Computed values

| Crystal | Theory | Remark | Calculated insulator band gap [eV] |
|---|---|---|---|
| GaN covered by a-Hf0.5Sc0.5O1.27N0.32 | dielectric-dependent PBE0 | a learned potential made the glass | 4.716 |
| GaN covered by a-Y0.7Zr0.3O1.65 | dielectric-dependent PBE0 | a learned potential made the glass | 6.031 |
| amorphous Ti0.6Hf0.4O2 on Ge | dielectric-dependent PBE0 | a learned potential made the glass; this method failed its lab check | 4.914 |
| GaN covered by a-Ta0.8Hf0.2O2.06N0.23 | dielectric-dependent PBE0 | a learned potential made the glass | 5.061 |